DFT results

Task: estimate the optB88-vdW//rev-vdW-DF2 result for the elementary step hfac* + NH3* → H(hfac)* + NH2* over Ru(0001) (Hhfac: hexafluoroacetylacetone (enol), hfac: hexafluoroacetylacetonate) (remark: not checked against measurements).
Answer: reaction energy for separately adsorbed reactants and products 0.31 eV

Q: What does optB88-vdW//rev-vdW-DF2 give for the reaction MoOCl* → MoO* + Cl* on Mo(110) (remark: this method puts whole depositions too far uphill)?
A: The reaction energy for separately adsorbed reactants and products is 0.18 eV.